Computed values

formula & space group & case & functional & result \\
\hline
α-gallium mononitride & - & V_{Ga} center, charge 0, spin 3/2, about C3v symmetry, nucleus: Ga with 4 N at 1.92 to 1.95 Å, 1.92 Å from the atom with the most spin, mean of 3 alike & HSE06 & CQ(⁶⁹Ga) -6.99 MHz; electric field gradient asymmetry parameter 0.57; local spin population from Voronoi analysis -0.003 electrons; local s-channel spin population (PAW-sphere projection) -0.005 electrons; atomic p spin population ρp (PAW sphere) -0.008 electrons; d-orbital spin population in the atom's PAW sphere 0.009 electrons \\
InGaZnO4 & P2/m & Li on Zn's site next to Si on Ga's site, Ga and Zn ordered in rows, charge +1, spin 1/2, about C1 symmetry, nucleus: Ga with 5 O at 1.87 to 2.08 Å, 1.92 Å from the atom with the most spin & DD-PBE0 on HSE06 geometries & CQ(⁶⁹Ga) 13.8 MHz; local spin population from Voronoi analysis -0.011 electrons \\
beta-gallia & - & (V_{Ga} + F_{O}) complex, charge -1, spin 1/2, on the Ga site with 4 O at a mean 1.84 Å and the O site with 3 Ga at a mean 1.91 Å, about Cs symmetry, nucleus: Ga with 6 O at 1.96 to 2.04 Å, part of the defect, 3.71 Å from the atom with the most spin & PBEsol on HSE06 geometries & CQ(⁶⁹Ga) 20.1 MHz; local spin population from Voronoi analysis -0.001 electrons \\